DFT results

V<sub>3</sub>Cu intermetallic in Cmmm, (010) face, 3.9 Å thick; HSE; workfunction 4.16 eV
La<sub>3</sub>Ti<sub>2</sub>N<sub>6</sub> (lanthanum titanium nitride) in I4/mmm, (101) face, 11.6 Å thick; SevenNet-0 (machine-learned potential); surface energy 0.87 J/m^2
YbBi<sub>2</sub>O<sub>4</sub>Cl in P4/mmm, neutral O vacancy (V<sub>O</sub>), 32 atoms per supercell, pure elements as reference; optPBE-vdW; energy of formation -0.17 eV
PtAu<sub>5</sub> intermetallic in Cmmm, (010) face, 6.0 Å thick; HSE (remark: doubtful: it includes the strain energy of another functional's geometry); surface energy 1.04 J/m^2
WTa<sub>2</sub>Ru<sub>5</sub> intermetallic in Fmm2; PET-OMat-S (machine-learned potential); Debye temperature derived from elastic moduli 325.5 K
Pd<sub>2</sub>ZnIn<sub>2</sub> intermetallic in P4/mbm; PET-OMAD-S (machine-learned potential) (remark: doubtful: it relaxed to a cell whose proportions differ from the given one's by over 8%; without LO-TO splitting); highest phonon wavenumber at q = 0 (without LO–TO splitting) 211 1/cm
Sr4SnO6 in R-3c; HSE; calculated E<sub>g</sub> 4.65 eV
TiHf2TaSe8 in P2/m, Cl substituting for Se (site 2 of 4), 1 in 16; r²SCAN+D3(BJ) (remark: doubtful: a reported test of magnetic order or of stability may not show what is said of it); average nearest-neighbor distance at the 3-coordinate dopant site 2.683 Å
BaSrRhGe in R3m, (11-20) surface, 6.5 Å film; HSE; average DOS within approximately ±0.2 eV of the Fermi level 0.606 states/eV per atom
Fe<sub>3</sub>Ir<sub>8</sub> intermetallic in C2/m, (100) face, 12.2 Å thick; r²SCAN (remark: doubtful: it includes the strain energy of another functional's geometry); surface energy 3.08 J/m^2
wurtzite-stannite MgCu<sub>2</sub>SiS<sub>4</sub>, Re dopant on a Si site (Re<sub>Si</sub>), 1 out of 4; r²SCAN; calculated E<sub>gap</sub> (HOMO-LUMO) 0.255 eV
Sc<sub>3</sub>In<sub>2</sub>GaN<sub>6</sub> (scandium indium gallium nitride) in Pm; BEEF-vdW; calculated width of the largest electronic gap close to E<sub>F</sub> 0.973 eV; calculated E<sub>gap</sub> (HOMO-LUMO) 0.973 eV
Cs3Na3As2 in R-3m, Pb substituting for Na, 1 in 12; HSE; calculated width of the largest electronic gap close to E<sub>F</sub> 0.498 eV; calculated E<sub>gap</sub> (HOMO-LUMO) 0.498 eV
GdTi<sub>7</sub>C<sub>8</sub> (gadolinium titanium carbide) in P4/mmm, dopants on mutually distant sites; GGA-PBEsol; average DOS within approximately ±0.4 eV of the Fermi level 0.214 states/eV per atom; spin polarisation of the electronic states near the Fermi level 0.74 %; total spin magnetic moment of the cell 13.56 μ_B; largest on-site spin moment 6.678 μ_B; pair association energy (negative favors association) 0.007 eV
VRh<sub>2</sub>Pt intermetallic in Ama2, (100) face, 8.6 Å thick; r²SCAN+SOC; average DOS within approximately ±0.2 eV of the Fermi level 1.044 states/eV per atom
Y<sub>2</sub>ScTe<sub>2</sub> (yttrium scandium telluride) in P4/mbm; MACE-MPA-0 (machine-learned potential) (remark: without LO-TO splitting); highest phonon wavenumber at q = 0 (without LO–TO splitting) 185 1/cm
LaPtGa<sub>3</sub> intermetallic in I4mm, (100) face, 6.5 Å thick; GGA-PBEsol; average DOS within approximately ±0.2 eV of the Fermi level 0.682 states/eV per atom
VNiSi in P3m1, Al substituting for Si (next to 4 Ni and 6 V), 1 in 12; GGA-PBEsol; lattice parameter a 3.795 Å; cell parameter along the c axis 9.673 Å; average nearest-neighbor distance at the 10-coordinate dopant site 2.589 Å; volume change per atom 0.540 %
RbRuF<sub>6</sub> (rubidium hexafluororuthenate(V)) in R-3m, (11-20) face, 3.9 Å thick; r²SCAN; largest on-site spin moment 1.836 μ_B
V<sub>2</sub>MnPd<sub>8</sub> intermetallic in C2/m; r²SCAN; formation energy per atom -0.29 eV/atom
CdGeN2 in Pna21, (010) surface, 3.4 Å film; r²SCAN+SOC (remark: doubtful: it includes the strain energy of another functional's geometry); surface energy 1.45 J/m^2
Na (sodium) in Im-3m, (111) face, 19.3 Å thick; r²SCAN+D3(BJ); workfunction 2.61 eV; vs experiment: Na (bcc, Im-3m): work function = 2.75 eV
scandium rhodium copper boride Sc2Rh5CuB2 in #127; r²SCAN; average DOS within approximately ±0.4 eV of the Fermi level 0.468 states/eV per atom
Al<sub>3</sub>BAs<sub>2</sub>P<sub>2</sub> in Cm; GGA-PBEsol; longitudinal wave speed c<sub>L</sub> in a polycrystal 6.959 km s⁻¹; transverse sound velocity v<sub>t</sub> of the polycrystalline aggregate 3.981 km s⁻¹; Debye temperature derived from elastic moduli 491.2 K